DFT results

CH3CH(CH3)NC(CH2)NC(CH2)CH3 adsorbed on Al/Cu-terminated η2-CuAl(001) (axes b < c < a) by rev-vdW-DF2 → shortest interfacial C–Al bond, adsorbate C to surface Al 2.10 Å, shortest interfacial N–Al bond, adsorbate N to surface Al 1.93 Å, max. C-C bond length (adsorbate) 1.53 Å, maximum C-N bond length within the adsorbate 1.49 Å
adsorbed CH3C(C)CH2 on the Al-terminated ZrAl3(110) slab in the D0₂₃ structure by rev-vdW-DF2 → shortest interfacial C–Al bond, adsorbate C to surface Al 1.97 Å, shortest interfacial C–Zr bond, adsorbate C to surface Zr 2.46 Å, max. C-C bond length (adsorbate) 1.52 Å, maximum C-H bond length within the adsorbate 1.11 Å